Calculations on GaTiO3 (Pm-3m) with GGA-PBEsol yield an atomic volume of 11.2 A^3/atom.

With PET-OMat-S (machine-learned potential), we obtain for NbZr2O6 (P-3m1) (+3.6% biaxial strain in the (0001) plane) a strain energy per atom of 24.45 meV per atom and an avg. in-plane stress (+ = tension) of 9.360 GPa.

With RPBE, we obtain for SbAlPAs (P3m1, No. 156) (remark: doubtful: it relaxed to a cell whose proportions differ from the given one's by over 8%) an enthalpy of formation of -0.14 eV/atom.

With optB88-vdW, we obtain for SnGe4Pb (C2, No. 5) a DOS within ~0.4 eV of EF of 0.334 states/eV per atom.

With B3LYP, we obtain for 3C-SiC (F-43m) a computed energy band gap of 3.07 eV. Experiment gives SiC (F-43m) a band gap of 2.3 eV (β, sphalerite, 298 K).

With PET-OMAD-S (machine-learned potential), we obtain for Nb5MoN6 (Amm2) (-2% uniaxial strain along [010]) an atomic volume of 10.2 A^3/atom.

With BLYP, we obtain for Y3TlZnP4 (P-43m) (at 3 GPa) an atomic volume of 29.7 A^3/atom.

With GGA-PBEsol, we obtain for ordered Hf0.5Zr0.5CO4 (I-4m2, No. 119) (at 1.5 GPa) a volume strain εV of -0.674 %.

Calculations on ordered AlP0.5As0.5 (P-4m2, No. 115) (shear strain of +3% between the [100] and [001] directions) with GGA-PBE (remark: without LO-TO splitting) yield a highest Γ-point phonon frequency of 406 cm-1.

With revPBE, we obtain for cubic Laves phase LaAl2 (Fd-3m) (at 6 GPa) a DOS within ~0.2 eV of EF of 0.575 states/eV per atom.

Calculations on ordered Ga0.5Al0.5N (P3m1, No. 156) (biaxial ε∥ = -0.8%, (0001) plane) with GLLB-SC yield a directionally averaged hole effective mass (harmonic mean) of 0.813 m0.

Calculations on TlPbBr3 (Pm-3m, No. 221) with GGA-PBEsol yield a lowest Γ-point phonon frequency excluding acoustic modes (imaginary reported as negative) of -48.26 cm-1 and a birefringence (ne − no) of 0.000.